Simulation summary

orthorhombic LuNiC<sub>2</sub> in Amm2 was studied in vdW-DF2, where its E<sub>form</sub> equals -0.26 eV atom⁻¹.
Within DFT (PBE), TlSe-type TlInSe<sub>2</sub> is found to have an E<sub>form</sub> of -0.53 eV atom⁻¹.
monoclinic CuP<sub>2</sub> in P2<sub>1</sub>/c was studied in revPBE+D3, where its E<sub>form</sub> equals -0.12 eV atom⁻¹. As measured, CuP2 (P21/c) has a formation enthalpy of -29 kcal/mol, or -0.419 eV/atom (298 K).
cubic SrCl<sub>2</sub> was studied in r2SCAN meta-GGA, where its E<sub>form</sub> equals -2.85 eV atom⁻¹. Experimentally, it has a formation enthalpy of -828.9 kJ/mol (cubic, 298 K).